{"compound": "CHCHCHCHCHCH(ads) on W(110)", "method": "rev-vdW-DF2", "shortest C-W distance (adsorbate C, surface W) [Å]": 2.14, "shortest H-W distance (adsorbate H, surface W) [Å]": 2.11, "maximum C-C bond length within the adsorbate [Å]": 1.50, "d(C–H) in the adsorbate [Å]": 1.15}